According to DD-PBE0 on HSE06 geometries, a F-for-C substitution paired with a Sc-for-Si substitution in 4H-SiC in P6_3mc (4H, charge state -1, S = 1/2, hexagonal Si and quasi-cubic C sites, approximately Cs symmetry) has a combined contribution of all carbon atoms to the net spin magnetisation of 0.21 electrons, a combined contribution of all fluorine atoms to the net spin magnetisation of 0.05 electrons, a combined contribution of all scandium atoms to the net spin magnetisation of 0.21 electrons and a combined contribution of all silicon atoms to the net spin magnetisation of 0.53 electrons.